DFT results

* orthorhombic Na<sub>2</sub>S<sub>6</sub>Sn<sub>2</sub>Zn [No. 43], using the r2SCAN-rVV10 relaxed structure: HSE calculated band gap 2.83 eV [experimental value: band gap = 2.71 eV (orthorhombic)]